formula  symmetry  system  method  remark  result
Cs2TlVSe4  I-42m  -1.5% uniaxial strain along [110]  LDA  -  volume per atom 31.9 Å3/atom
MgCd2Zn4O7  Cm  (001)-plane biaxial strain: +1%  PBEsol  -  lowest optical phonon frequency at Γ (imaginary shown as negative) 45.48 1/cm
ScSn2  Cmcm  -  optB86b-vdW  doubtful: it includes the strain energy of another functional's geometry  formation energy -0.54 eV per atom
Ti2HfC3  Immm  -  HSE06  -  Debye temperature ΘD from the average sound velocity 741.6 K